* Be2Ge2P3As (C2): HSE12s calculated direct band gap 1.790 eV
* Pb2Zn2SSe3 (R3m): MACE-MPA-0 (machine-learned potential) (remark: without LO-TO splitting) top zone-centre optical mode 209 cm-1
* CuAl4MnSe8 (R3m): PBEsol N(E) within ~0.4 eV of EF 0.250 states/eV per atom, near-EF spin polarization 8.08 %, largest local spin magnetic moment μ_spin 3.616 Bohr magnetons
* Y3Sc3B2N8 (R3m): PET-OMat-S (machine-learned potential) ΔHf -0.88 eV/atom
* Fe4Pt4Ni (I4/mmm), at 8 GPa: PBEsol+DMFT largest persistent d-electron local moment in the paramagnet 2.263 Bohr magnetons, instantaneous d-shell moment (maximum over sites) 2.634 Bohr magnetons
* Cs2Rb2Cu2PAs (Pm): r²SCAN density 4.337 g/cm³, mean nearest-neighbor separation 2.899 Å, lattice parameter a 6.205 Å, b lattice parameter 6.212 Å, c-axis length 7.131 Å, conventional unit cell angle β 111.1 degrees
* NiPbTeO6 (P312): PBEsol ΔHf -1.06 eV/atom
* Be2Si2P3As (C2): r2SCAN+rVV10 calculated bandgap 1.23 eV
* CBrN (I4mm), at 2 GPa: DD-PBE0 calculated direct band gap 7.593 eV, median energy of optical transitions 11.93 eV
* CaPb2SnTe3S (Pm): HSE06 calculated bandgap 1.09 eV
* A15 Cr3Rh (Pm-3n), -1% biaxial strain in the (001) plane: HISS calculated bandgap 0.00 eV [measured: unstrained Cr3Rh (A15, Pm-3n): band gap 0 eV (a metal, no gap)]
* Hf3PbO (Cmcm), -2% biaxial strain in the (010) plane: PET-OMAD-S (machine-learned potential) mean atomic volume 17.3 Å³/atom